DFT results

Q: What does DFT-HSE06 give for CaTi$_{2}$WO$_{8}$(1 0 0) surface (space group C2/m) (thickness t = 3.5 Å)?
A: The mean distance to the nearest neighbour is 1.837 Å, the distance between the film's outermost nuclei is 2.433 Å and the shortest distance between two atoms is 1.488 Å.